Computed values

hexagonal GaN, Ta_i, charge +3 | DFT-r2SCAN (remark: such values missed their lab check; metastable, as the same atoms form a lower defect) | initial-state N 1s core-level binding energy shift relative to the pristine crystal for an atom 1.8 Å from the defect center 1.88 eV | initial-state N 1s core-level shift (CLS) in binding energy vs. pristine bulk, mean over 2 atoms 2.1 Å from the defect centre 1.40 eV | initial-state N 1s core-level shift (CLS) in binding energy vs. pristine bulk, mean over 2 atoms 2.8 Å from the defect centre 1.90 eV | initial-state N 1s core-level binding energy shift relative to the pristine crystal for an atom 3.0 Å from the defect center 1.27 eV | initial-state N 1s core-level binding energy shift relative to the pristine crystal for an atom 3.1 Å from the defect center 1.13 eV | initial-state N 1s core-level binding energy shift relative to the pristine crystal for an atom 3.7 Å from the defect center 1.48 eV